Calculations on Se₂Sn₂Te₃Zn₃ (C2/m) with HSE06 hybrid DFT yield a calculated electronic band gap of 0.00 eV.
Calculations on AlInPt₆ (P4/mmm) with HSEsol yield a calculated electronic band gap of 0.00 eV.
With r2SCAN meta-GGA, we obtain for FePt2Ni8 (C2/m) a calculated electronic band gap of 0.00 eV.
Calculations on NbRuTa₂Zr₂ (C2/m) with DFT (PBEsol) yield a calculated electronic band gap of 0.00 eV.